First-principles data

We ran r²SCAN on an In atom (bonded to 5 O; to 6 O without the defect; 2.29 Å from the defect) at an O vacancy (charge 0; the missing O was bonded to 3 In and 1 Zn; nearest metals Zn at 1.6 Å, In at 1.6 Å, In at 2.3 Å, In at 2.5 Å and Ga at 3.6 Å) in glassy InGaZnO₄ (remark: such values missed their lab check, which had only other elements; a learned potential made the glass) and found that its quadrupole coupling C_Q of ¹¹⁵In is 208 MHz and its field-gradient asymmetry η is 0.19.